adlayer of iPr-amd on Ni/Si-terminated NiSi(010) (axes b < a < c), 1.73 nm² cell, iPr-amd: N,N'-diisopropylacetamidinate; r2SCAN+rVV10//rev-vdW-DF2 (remark: not checked against measurements); average formation energy per adsorbate at a coverage of 0.6 nm⁻², relative to gas-phase CH₄, NH₃ and H₂: 5.04 eV; average formation energy per adsorbate at a coverage of 1.2 nm⁻², relative to gas-phase CH₄, NH₃ and H₂: 5.16 eV; average formation energy per adsorbate at a coverage of 1.7 nm⁻², relative to gas-phase CH₄, NH₃ and H₂: 5.52 eV
reaction of Si(OH)₃-OH with the H₂F₃⁻ ion in water that breaks the Si-O bond, with 3 extra explicit water molecules and 1 M etchant, via an associative route; B3LYP-D4/C-PCM (remark: this method missed its lab check); free-energy increase ΔG at 25 °C between the two states identified by ωB97M-V as setting the barrier: 54.6 kJ/mol